With r²SCAN, we obtain for Ca₂RhSi₃ (P6/mmm) a magnetic moment of 0.00 μB per atom.